Computed values

According to r2SCAN on HSE06 geometries, interstitial hydrogen neighboring a silver substitutional on zinc (H(i)–Ag(Zn)) in wurtzite ZnO (charge +1, spin 1/2, about Cs symmetry, nucleus: Zn with 4 O at 1.96 to 2.01 Å, 3.76 Å from the atom with the most spin) (remark: sensitive to the k-mesh) has a zinc-67 nuclear quadrupole coupling constant (NQCC) of 6.60 MHz and a N↑ − N↓ in the atom's Voronoi cell of 0.011 electrons.